Simulation summary

- Ag3Au5Ga6 [Amm2]: N12 (remark: doubtful: it includes the strain energy of another functional's geometry) excess enthalpy over a mechanical mixture of I4mm Ag$_{4}$Ga$_{3}$ and I4mm Au$_{4}$Ga$_{3}$ -16.05 meV/atom